First-principles data

r2SCAN+rVV10 run on Nb2WMoSe8 (#156), neutral Se vacancy (VSe) (site 7 of 8), 36-atom cell finished: N(E) within ~0.4 eV of EF = 0.359 states/eV per atom
r2SCAN+rVV10 run on (110)-oriented RuCuAl3 surface (#107), 8.8 Å film finished: work function = 4.55 eV
rVV10 run on Hf2AsP (#194) finished: N(E) within ~0.4 eV of EF = 0.256 states/eV per atom
DFT-LDA run on PdSe2 (Pa-3) finished: N(E) within ~0.4 eV of EF = 0.565 states/eV per atom
r²SCAN run on AlFe26 (#225) finished: lattice constant a = 10.96 Å
HSE run on Ni3Bi2Se2 (#199), neutral Ni vacancy (VNi), 28-atom cell finished: N(E) within ~0.4 eV of EF = 0.243 states/eV per atom
r2SCAN+SOC run on (0001)-oriented TiIr3 surface (#194), 8.8 Å film finished: calculated band gap = 0.00 eV
r2SCAN+D3(BJ) run on BiIn3Te6 (#11), atomically thin sheet, 2 layers finished: energy of cleavage = 0.36 J/m^2
GGA-PBEsol run on (10-10)-oriented MgSc3In2 surface (#164), 12.9 Å film finished: N(E) within ~0.2 eV of EF = 0.981 states/eV per atom
PET-OMAD-S (machine-learned potential) run on Sn2Ge3SeTe4 (#8), neutral Te vacancy (VTe) (site 3 of 4), 30-atom cell, from the pure elements (remark: doubtful: it includes the strain energy of another functional's geometry) finished: formation energy E_f = 2.01 eV
PBEsol+D3 run on (100)-oriented K4AgCl5 surface (#79), 19.1 Å film finished: E_vac − E_CBM = 1.86 eV
r²SCAN run on KReF6 (#225) finished: formation energy from the elements = -2.54 eV/atom
GGA-PBEsol run on Hf2Ti2VN5 (#166), P-on-N substitution (P(N)) (next to 6 Hf), 6.67% P finished: total magnetic moment per cell = 0.081 Bohr magnetons
HISS run on (010)-oriented Ba3In4Ge2 surface (#12), 9.5 Å film finished: calculated band gap = 0.00 eV
r²SCAN run on In2Ga4PAs5 (#156), Ge-on-In substitution (GeIn) (next to 1 As and 3 P), 1 in 8 (remark: doubtful) finished: energy of substitution = 1.35 eV
DFT-LDA run on PuOI (#129), atomically thin sheet, 2 layers finished: maximum local spin moment = 4.647 Bohr magnetons